Computed values

O_i near the SiO2/Si0.75Ge0.25(001) interface, Si0.75Ge0.25 strained to Si, 2.5 Å into the Si0.75Ge0.25 from interface 1, bonded to 2 Si at charge 0, Fermi level at the VBM of Si0.75Ge0.25, against O2 molecules
functional: HISS
remark: one site in one model; not converged with the cell's size; not checked against measurements
formation energy (charge 0): -3.45 eV

Ti(C6H6)2(NH3)(ads) on TiN(100) with N/Ti termination
functional: optB88-vdW//rev-vdW-DF2
remark: the same calculation in rev-vdW-DF2 missed its lab check
formation energy (against Ti(s), CH4(g), NH3(g) and H2(g)): 11.36 eV